Calculated properties

When bis(ethylcyclopentadienyl)ruthenium adsorbed on a full inhibitor layer of pyrrole (bound by pyrrole → C4H4N* + ½ H2; 4.0 per nm²), less one molecule per cell, on bare (111) face of copper (surface cell area 1.48 nm²) is calculated with r²SCAN+rVV10, the shortest distance from the molecule's H to the surface's Cu is 2.59 Å, the precursor Ru height relative to the top of the undisturbed layer (highest heavy atom) is 0.9 Å and the adsorbate net charge from Bader analysis is 0.02 e.